Computed values

The reaction O-H* + MoO2Cl2 → O-MoO2Cl* + HCl at a full inhibitor layer of acetic acid (bound by AcOH + OH* → C2H3O2* + H2O; 0.7 per nm²) on methylated amorphous SiO2 with 2.8 × 10¹⁴ Si-CH3/cm² and 1.4 × 10¹⁴ OH/cm² (SiOCH model) (slab cell with a surface area of 1.45 nm²) was studied in rev-vdW-DF2//r2SCAN+rVV10 (remark: not checked against measurements; one patch of a glass that a learned potential made; the slab may have a lower form), where its transition-state energy referenced to the reactants at infinite separation equals 0.73 eV, its energy barrier with respect to the adsorbed state equals 1.16 eV, its ΔE_r for forming the adsorbed products from the non-interacting reactants equals 0.16 eV and its energy of the separated products relative to the separated reactants equals 0.42 eV.